Relaxed structures from a DFT study of interstitial Ga at the Frank partial of interstitial type in Si (Fd-3m)

They can include metastable forms and reference structures, such as a clean host or a free molecule. Learned potentials proposed many of the starting structures, and made any amorphous part.

The defect in the dipole's cell (GaSi624, charge -1), relaxed in r2SCAN:
625
Lattice="20.0514 -20.3168 -0.0005 20.2121 20.3168 -0.0013 0 0 15.3992" pbc="T T T"
Si 25.356 -12.414 0.021
Si 18.647 -9.763 0.021
Si 14.151 -9.112 0.006
Si 20.893 -9.028 0.04
Si 14.151 -6.734 0.044
Si 28.145 3.334 0.013
Si 25.591 6.822 0.044
Si 18.808 9.019 0.037
Si 21.056 9.773 0.016
Si 14.333 12.393 0.019
Si 25.369 -10.076 0.058
Si 27.656 -9.559 0.103
Si 27.647 -7.184 0.116
Si 20.913 -6.681 0.08
Si 29.919 -6.628 0.126
Si 23.189 -6.017 0.099
Si 16.385 -5.88 0.068
Si 23.227 -3.649 0.138
Si 16.395 -3.506 0.118
Si 11.802 -2.803 0.122
Si 18.673 -2.734 0.127
Si 21.056 2.751 0.113
Si 23.334 3.521 0.119
Si 16.466 3.6 0.137
Si 23.363 5.91 0.064
Si 16.511 5.975 0.097
Si 9.784 6.545 0.131
Si 18.79 6.667 0.076
Si 12.051 7.12 0.117
Si 12.048 9.497 0.099
Si 14.327 10.048 0.057
Si 29.924 -4.252 0.159
Si 25.508 -2.977 0.161
Si 18.728 -0.363 0.189
Si 21.004 0.377 0.189
Si 14.178 2.889 0.166
Si 9.762 4.152 0.177
Si 25.509 -0.573 0.304
Si 14.182 0.471 0.28
Si 11.918 -0.294 0.428
Si 29.337 1.369 0.375
Si 27.854 -0.407 0.499
Si 8.285 -1.331 1.472
Si 5.997 -1.13 1.596
Si 33.465 1.192 1.554
Si 35.743 -1.907 1.726
Si 33.614 -1.07 1.665
Si 5.939 1.129 1.652
Si 3.826 1.953 1.738
Si 37.773 1.982 1.733
Si 22.061 18.354 1.732
Si 19.911 19.162 1.75
Si 19.71 -19.145 1.751
Si 17.556 -15.992 1.841
Si 6.377 -4.75 1.842
Si 8.498 -3.622 1.843
Si 31.189 1.633 1.804
Si 22.116 16.014 1.834
Si 24.116 -16.068 1.871
Si 19.751 -15.207 1.857
Si 26.444 -13.267 1.946
Si 13.118 -13.111 1.886
Si 19.752 -12.876 1.901
Si 15.296 -12.183 1.9
Si 21.986 -12.157 1.921
Si 15.292 -9.835 1.934
Si 10.823 -9.529 1.898
Si 10.861 -7.16 1.894
Si 33.306 -4.734 1.889
Si 35.593 -4.221 1.863
Si 6.362 4.728 1.9
Si 33.376 4.897 1.88
Si 28.856 7.294 1.897
Si 22.208 9.032 1.943
Si 28.9 9.654 1.902
Si 24.432 9.904 1.922
Si 17.702 12.155 1.917
Si 24.429 12.26 1.886
Si 19.935 12.888 1.895
Si 26.61 13.244 1.867
Si 13.247 13.252 1.942
Si 19.922 15.22 1.852
Si 28.745 -10.468 2.032
Si 22.007 -9.824 1.962
Si 24.283 -9.211 1.987
Si 17.517 -9.002 1.952
Si 31.007 -7.544 2.04
Si 24.303 -6.852 2.023
Si 17.527 -6.645 1.992
Si 26.585 -6.252 2.05
Si 12.986 -6.01 1.975
Si 19.787 -5.885 2.009
Si 12.973 -3.58 2.038
Si 19.819 -3.523 2.049
Si 24.507 2.727 2.017
Si 19.907 3.526 2.042
Ga 26.794 3.625 1.998
Si 31.235 3.92 1.982
Si 19.938 5.891 2.002
Si 26.764 6.102 1.961
Si 13.121 6.192 2.046
Si 22.203 6.668 1.982
Si 15.4 6.819 2.019
Si 8.699 7.474 2.042
Si 15.418 9.183 1.983
Si 17.691 9.818 1.958
Si 10.965 10.403 2.03
Si 26.618 -3.854 2.088
Si 22.104 -2.806 2.064
Si 15.237 -2.73 2.051
Si 22.141 -0.43 2.117
Si 17.584 0.422 2.122
Si 17.616 2.798 2.064
Si 10.799 3.148 2.136
Si 13.08 3.789 2.082
Si 28.933 -3.367 2.204
Si 15.316 -0.338 2.177
Si 24.399 0.338 2.173
Si 10.876 0.714 2.428
Si 28.87 -1.024 2.566
Si 8.817 -0.065 3.334
Si 5.015 -1.917 3.543
Si 30.827 0.047 3.455
Si 34.556 1.954 3.493
Si 32.517 -1.587 3.633
Si 2.857 -1.155 3.646
Si 36.786 -1.132 3.648
Si 36.724 1.183 3.629
Si 7.142 1.596 3.572
Si 20.733 -18.344 3.677
Si 2.821 1.156 3.662
Si 18.879 18.363 3.67
Si 20.827 -16.004 3.777
Si 23.045 -15.271 3.798
Si 16.484 -15.22 3.781
Si 23.078 -12.96 3.843
Si 16.441 -12.895 3.818
Si 18.652 -12.096 3.832
Si 11.961 -10.193 3.829
Si 7.569 -7.668 3.804
Si 9.707 -6.514 3.809
Si 5.171 -4.203 3.758
Si 9.723 -4.129 3.793
Si 32.242 -3.887 3.826
Si 7.448 3.876 3.821
Si 34.533 4.247 3.781
Si 29.972 6.653 3.842
Si 32.129 7.767 3.814
Si 27.741 10.291 3.826
Si 21.05 12.114 3.823
Si 23.26 12.931 3.807
Si 16.609 12.964 3.835
Si 16.623 15.282 3.787
Si 23.215 15.252 3.765
Si 18.839 16.019 3.77
Si 25.358 -12.411 3.872
Si 25.374 -10.072 3.91
Si 18.656 -9.755 3.873
Si 14.125 -9.141 3.862
Si 20.904 -9.015 3.891
Si 14.14 -6.753 3.898
Si 20.928 -6.664 3.93
Si 23.207 -5.984 3.949
Si 16.375 -5.89 3.921
Si 23.349 3.513 3.934
Si 29.933 4.284 3.875
Si 23.365 5.905 3.902
Si 16.511 5.975 3.946
Si 18.791 6.666 3.923
Si 25.59 6.825 3.871
Si 18.808 9.019 3.885
Si 25.583 9.21 3.861
Si 21.056 9.772 3.863
Si 14.329 10.047 3.906
Si 14.335 12.392 3.867
Si 27.66 -9.553 3.955
Si 27.661 -7.177 3.973
Si 29.942 -6.661 4.008
Si 23.251 -3.608 3.986
Si 16.389 -3.513 3.97
Si 25.539 -2.905 4.012
Si 11.801 -2.802 3.973
Si 18.668 -2.738 3.977
Si 18.725 -0.366 4.038
Si 21.003 0.374 4.032
Si 21.064 2.75 3.973
Si 27.946 2.795 3.952
Si 14.178 2.887 4.015
Si 16.466 3.599 3.986
Si 9.763 4.151 4.027
Si 9.785 6.544 3.982
Si 12.053 7.119 3.969
Si 12.05 9.496 3.953
Si 29.962 -4.299 4.081
Si 25.542 -0.48 4.117
Si 14.181 0.47 4.128
Si 11.917 -0.293 4.278
Si 27.825 0.251 4.275
Si 8.283 -1.329 5.323
Si 5.994 -1.129 5.445
Si 33.646 1.167 5.442
Si 31.351 1.36 5.387
Si 33.731 -1.097 5.54
Si 5.938 1.13 5.501
Si 19.704 -19.144 5.589
Si 35.832 -1.942 5.597
Si 3.825 1.953 5.587
Si 37.765 1.983 5.564
Si 22.054 18.357 5.576
Si 19.902 19.161 5.593
Si 24.117 -16.067 5.719
Si 17.569 -15.992 5.696
Si 19.762 -15.205 5.71
Si 13.089 -13.185 5.725
Si 15.272 -12.218 5.745
Si 10.856 -7.168 5.744
Si 6.375 -4.745 5.695
Si 33.33 -4.742 5.747
Si 35.619 -4.245 5.72
Si 8.497 -3.619 5.694
Si 31.201 3.679 5.709
Si 6.363 4.729 5.749
Si 33.32 4.804 5.706
Si 24.425 12.267 5.741
Si 19.935 12.887 5.743
Si 26.606 13.249 5.722
Si 19.921 15.22 5.699
Si 22.113 16.017 5.681
Si 26.446 -13.266 5.795
Si 19.76 -12.874 5.751
Si 21.993 -12.151 5.771
Si 15.281 -9.861 5.78
Si 22.015 -9.817 5.812
Si 10.81 -9.541 5.751
Si 24.291 -9.197 5.835
Si 17.509 -9.012 5.8
Si 17.525 -6.652 5.84
Si 12.98 -6.016 5.826
Si 26.734 6.051 5.798
Si 22.204 6.663 5.823
Si 28.826 7.278 5.765
Si 22.205 9.03 5.792
Si 15.419 9.182 5.833
Si 28.88 9.647 5.759
Si 17.692 9.818 5.806
Si 24.424 9.912 5.777
Si 17.702 12.156 5.763
Si 13.257 13.245 5.797
Si 28.748 -10.467 5.882
Si 31.019 -7.559 5.911
Si 24.313 -6.835 5.87
Si 26.594 -6.225 5.894
Si 19.788 -5.883 5.857
Si 26.627 -3.818 5.928
Si 12.97 -3.583 5.888
Si 19.821 -3.519 5.897
Si 22.11 -2.793 5.912
Si 15.233 -2.732 5.901
Si 24.498 2.745 5.88
Si 17.612 2.797 5.915
Si 19.901 3.525 5.891
Si 26.77 3.588 5.855
Si 13.082 3.785 5.932
Si 19.937 5.891 5.85
Si 13.123 6.187 5.895
Si 15.401 6.818 5.869
Si 8.7 7.475 5.892
Si 10.971 10.393 5.891
Si 28.909 -3.199 5.989
Si 22.142 -0.415 5.965
Si 15.312 -0.34 6.026
Si 24.41 0.345 6.012
Si 17.579 0.421 5.969
Si 10.8 3.147 5.986
Si 28.821 -0.758 6.275
Si 10.876 0.714 6.279
Si 8.815 -0.062 7.184
Si 30.841 0.071 7.22
Si 5.008 -1.911 7.392
Si 7.136 1.596 7.423
Si 34.637 1.952 7.39
Si 20.728 -18.344 7.521
Si 32.522 -1.582 7.453
Si 2.848 -1.154 7.495
Si 36.826 -1.138 7.521
Si 2.816 1.157 7.508
Si 36.788 1.177 7.496
Si 18.91 18.357 7.535
Si 20.837 -16.004 7.627
Si 23.052 -15.27 7.648
Si 16.476 -15.22 7.623
Si 5.166 -4.197 7.607
Si 9.723 -4.13 7.643
Si 29.972 4.191 7.65
Si 34.522 4.243 7.615
Si 32.128 7.742 7.65
Si 16.638 15.271 7.647
Si 23.21 15.259 7.614
Si 18.85 16.014 7.624
Si 23.083 -12.958 7.692
Si 16.439 -12.898 7.662
Si 25.362 -12.406 7.72
Si 18.651 -12.097 7.678
Si 11.96 -10.211 7.671
Si 18.655 -9.757 7.72
Si 14.122 -9.152 7.707
Si 20.904 -9.014 7.739
Si 7.565 -7.668 7.655
Si 14.138 -6.761 7.745
Si 9.705 -6.516 7.658
Si 32.246 -3.877 7.665
Si 7.446 3.874 7.671
Si 29.991 6.587 7.656
Si 25.581 6.788 7.727
Si 18.806 9.019 7.735
Si 25.585 9.19 7.698
Si 21.053 9.771 7.713
Si 27.733 10.289 7.68
Si 21.047 12.114 7.673
Si 14.342 12.388 7.721
Si 23.253 12.941 7.656
Si 16.617 12.955 7.69
Si 25.378 -10.065 7.757
Si 27.664 -9.543 7.8
Si 27.66 -7.163 7.815
Si 20.928 -6.663 7.777
Si 29.927 -6.594 7.829
Si 23.207 -5.981 7.796
Si 16.373 -5.894 7.768
Si 23.249 -3.604 7.834
Si 16.388 -3.515 7.817
Si 11.8 -2.803 7.823
Si 18.667 -2.739 7.825
Si 21.057 2.749 7.821
Si 27.905 2.83 7.808
Si 23.34 3.525 7.804
Si 16.468 3.599 7.839
Si 23.347 5.91 7.759
Si 16.512 5.974 7.797
Si 9.785 6.541 7.831
Si 18.792 6.666 7.773
Si 12.055 7.108 7.819
Si 12.056 9.478 7.802
Si 14.331 10.043 7.758
Si 29.94 -4.196 7.874
Si 25.535 -2.9 7.859
Si 18.719 -0.366 7.886
Si 20.993 0.375 7.88
Si 14.18 2.887 7.868
Si 9.76 4.149 7.876
Si 25.524 -0.474 7.968
Si 14.182 0.47 7.98
Si 11.917 -0.294 8.129
Si 27.784 0.289 8.112
Si 8.279 -1.327 9.17
Si 31.37 1.378 9.155
Si 5.99 -1.128 9.295
Si 33.657 1.16 9.294
Si 35.817 -1.942 9.444
Si 33.708 -1.105 9.388
Si 5.93 1.131 9.352
Si 3.815 1.952 9.438
Si 37.797 1.984 9.432
Si 22.062 18.358 9.437
Si 19.728 -19.145 9.45
Si 17.574 -15.991 9.536
Si 6.371 -4.74 9.543
Si 8.494 -3.617 9.542
Si 31.197 3.677 9.548
Si 33.317 4.803 9.543
Si 22.116 16.018 9.536
Si 19.913 19.161 9.459
Si 24.116 -16.069 9.572
Si 19.765 -15.204 9.554
Si 26.444 -13.268 9.643
Si 13.09 -13.187 9.568
Si 19.761 -12.873 9.597
Si 15.273 -12.219 9.589
Si 21.994 -12.151 9.618
Si 15.28 -9.862 9.627
Si 10.812 -9.551 9.593
Si 17.508 -9.014 9.647
Si 10.857 -7.174 9.589
Si 33.324 -4.738 9.594
Si 35.617 -4.246 9.567
Si 6.361 4.727 9.599
Si 28.848 7.237 9.591
Si 22.202 9.033 9.643
Si 28.889 9.618 9.592
Si 24.422 9.91 9.613
Si 17.705 12.152 9.619
Si 24.423 12.267 9.58
Si 19.937 12.885 9.596
Si 13.253 13.248 9.643
Si 26.602 13.256 9.568
Si 19.926 15.217 9.554
Si 28.746 -10.469 9.727
Si 22.014 -9.817 9.66
Si 24.29 -9.198 9.683
Si 31.013 -7.555 9.719
Si 24.309 -6.836 9.717
Si 17.523 -6.654 9.687
Si 26.591 -6.228 9.741
Si 12.982 -6.019 9.672
Si 19.784 -5.885 9.705
Si 12.971 -3.585 9.736
Si 19.817 -3.522 9.746
Si 24.488 2.742 9.745
Si 19.912 3.526 9.749
Si 26.751 3.603 9.723
Si 19.935 5.892 9.704
Si 26.733 6.056 9.664
Si 13.123 6.186 9.748
Si 22.198 6.667 9.684
Si 15.401 6.817 9.719
Si 8.698 7.473 9.739
Si 15.42 9.18 9.684
Si 17.692 9.815 9.659
Si 10.967 10.395 9.72
Si 26.623 -3.82 9.772
Si 28.902 -3.183 9.822
Si 22.103 -2.797 9.761
Si 15.235 -2.733 9.75
Si 22.122 -0.418 9.813
Si 17.587 0.421 9.824
Si 17.618 2.797 9.767
Si 10.797 3.147 9.835
Si 13.079 3.785 9.783
Si 15.316 -0.34 9.877
Si 24.381 0.34 9.859
Si 28.801 -0.73 10.111
Si 10.874 0.714 10.128
Si 8.814 -0.063 11.033
Si 30.838 0.116 10.997
Si 5.013 -1.913 11.246
Si 34.638 1.955 11.24
Si 32.485 -1.572 11.299
Si 36.786 1.175 11.346
Si 7.137 1.597 11.271
Si 20.728 -18.345 11.388
Si 2.856 -1.153 11.352
Si 36.802 -1.14 11.375
Si 2.817 1.158 11.368
Si 34.537 4.249 11.447
Si 18.892 18.358 11.389
Si 20.826 -16.005 11.479
Si 23.044 -15.274 11.499
Si 16.487 -15.217 11.462
Si 23.076 -12.963 11.541
Si 16.443 -12.895 11.506
Si 18.653 -12.097 11.524
Si 11.962 -10.205 11.518
Si 7.569 -7.668 11.492
Si 9.707 -6.513 11.5
Si 5.168 -4.199 11.46
Si 9.723 -4.128 11.488
Si 32.234 -3.877 11.511
Si 7.446 3.876 11.521
Si 29.99 4.193 11.504
Si 30.002 6.59 11.504
Si 32.136 7.749 11.494
Si 25.581 9.218 11.538
Si 27.741 10.29 11.51
Si 21.049 12.115 11.525
Si 23.257 12.934 11.504
Si 16.612 12.957 11.541
Si 16.633 15.273 11.497
Si 23.213 15.254 11.465
Si 18.847 16.014 11.474
Si 25.356 -12.415 11.568
Si 25.369 -10.077 11.604
Si 18.654 -9.758 11.567
Si 27.655 -9.559 11.647
Si 14.125 -9.148 11.554
Si 20.9 -9.019 11.587
Si 14.14 -6.758 11.593
Si 20.921 -6.669 11.625
Si 29.926 -6.651 11.645
Si 23.198 -5.994 11.645
Si 16.376 -5.892 11.617
Si 27.92 2.82 11.648
Si 23.354 5.916 11.616
Si 16.511 5.975 11.648
Si 18.79 6.667 11.627
Si 25.575 6.832 11.572
Si 18.806 9.02 11.588
Si 12.049 9.496 11.648
Si 21.054 9.772 11.566
Si 14.329 10.045 11.606
Si 14.336 12.39 11.569
Si 27.648 -7.185 11.658
Si 29.94 -4.285 11.66
Si 23.236 -3.618 11.682
Si 16.391 -3.514 11.668
Si 25.52 -2.931 11.708
Si 11.801 -2.802 11.67
Si 18.671 -2.737 11.677
Si 18.73 -0.365 11.743
Si 21.011 0.375 11.746
Si 21.073 2.75 11.682
Si 14.177 2.887 11.715
Si 23.364 3.527 11.682
Si 16.463 3.599 11.685
Si 9.761 4.151 11.726
Si 9.784 6.544 11.68
Si 12.052 7.119 11.667
Si 25.478 -0.503 11.804
Si 14.182 0.47 11.829
Si 27.712 0.238 11.945
Si 11.917 -0.293 11.976
Si 31.371 1.409 12.944
Si 8.285 -1.329 13.021
Si 5.997 -1.129 13.147
Si 33.647 1.162 13.134
Si 33.662 -1.101 13.246
Si 5.938 1.13 13.204
Si 19.704 -19.144 13.309
Si 35.78 -1.934 13.299
Si 3.826 1.954 13.291
Si 37.764 1.982 13.297
Si 22.058 18.356 13.286
Si 19.907 19.161 13.308
Si 24.115 -16.067 13.421
Si 17.552 -15.992 13.392
Si 19.748 -15.211 13.408
Si 13.108 -13.165 13.411
Si 19.748 -12.882 13.449
Si 15.286 -12.208 13.434
Si 10.818 -9.533 13.438
Si 10.857 -7.162 13.434
Si 6.377 -4.748 13.392
Si 33.318 -4.738 13.438
Si 35.609 -4.242 13.415
Si 8.499 -3.621 13.392
Si 31.247 3.717 13.402
Si 6.361 4.729 13.449
Si 33.352 4.824 13.373
Si 28.865 7.277 13.433
Si 28.89 9.645 13.433
Si 24.427 12.267 13.431
Si 19.935 12.887 13.447
Si 26.61 13.245 13.415
Si 19.922 15.219 13.405
Si 22.115 16.015 13.386
Si 26.443 -13.266 13.494
Si 21.981 -12.166 13.469
Si 15.287 -9.852 13.475
Si 21.997 -9.836 13.51
Si 24.27 -9.229 13.532
Si 17.514 -9.009 13.495
Si 17.528 -6.648 13.538
Si 12.984 -6.012 13.52
Si 26.799 3.702 13.518
Si 26.734 6.12 13.495
Si 22.202 6.669 13.54
Si 22.206 9.034 13.493
Si 15.418 9.183 13.534
Si 17.691 9.819 13.51
Si 24.427 9.913 13.467
Si 17.702 12.156 13.47
Si 13.247 13.249 13.491
Si 28.744 -10.467 13.578
Si 31.004 -7.538 13.579
Si 24.277 -6.878 13.566
Si 26.551 -6.291 13.589
Si 19.79 -5.882 13.556
Si 26.571 -3.912 13.615
Si 12.972 -3.581 13.585
Si 19.824 -3.517 13.598
Si 28.862 -3.409 13.591
Si 22.114 -2.796 13.616
Si 15.235 -2.731 13.599
Si 17.609 2.797 13.611
Si 24.543 2.756 13.622
Si 19.897 3.527 13.592
Si 13.08 3.788 13.631
Si 19.937 5.892 13.554
Si 13.121 6.191 13.595
Si 15.4 6.819 13.569
Si 8.698 7.475 13.59
Si 10.963 10.407 13.576
Si 22.16 -0.412 13.681
Si 15.314 -0.339 13.726
Si 24.441 0.341 13.739
Si 17.583 0.421 13.672
Si 10.799 3.148 13.685
Si 28.698 -1.072 13.774
Si 10.877 0.714 13.978
Si 30.644 -0.106 14.495
Si 8.819 -0.064 14.884
Si 5.016 -1.917 15.093
Si 32.405 -1.569 15.146
Si 7.142 1.596 15.122
Si 34.57 1.961 15.102
Si 20.732 -18.345 15.232
Si 2.858 -1.155 15.198
Si 36.793 -1.133 15.217
Si 2.82 1.156 15.214
Si 36.733 1.181 15.21
Si 18.885 18.362 15.235
Si 20.825 -16.005 15.328
Si 23.044 -15.273 15.349
Si 16.461 -15.22 15.324
Si 7.572 -7.675 15.346
Si 5.171 -4.203 15.307
Si 9.725 -4.132 15.34
Si 34.499 4.257 15.318
Si 32.208 7.85 15.344
Si 16.623 15.282 15.349
Si 23.215 15.252 15.315
Si 18.84 16.018 15.324
Si 23.075 -12.962 15.392
Si 16.431 -12.896 15.364
Si 18.643 -12.102 15.378
Si 11.994 -10.135 15.367
Si 9.709 -6.518 15.354
Si 32.221 -3.882 15.352
Si 7.447 3.876 15.371
Si 30.173 4.48 15.36
Si 30.091 6.79 15.358
Si 25.585 9.207 15.39
Si 27.746 10.282 15.369
Si 21.05 12.115 15.374
Si 23.26 12.932 15.356
Si 16.608 12.964 15.392
